A B atom (bonded to 4 H, and to 3 Ru of the surface) of intact adsorbed BH3 on Ru(0001), with a full layer of H in fcc hollows (coverage 0.99 per nm²) was studied in PBEsol ΔSCF on r2SCAN+rVV10 geometries (remark: its lab check passed, but had no case like this; a bond of the surface opens), where its B 1s core-level binding energy (CLBE, Fermi-level reference, aligned to one measured peak) equals 189.40 eV.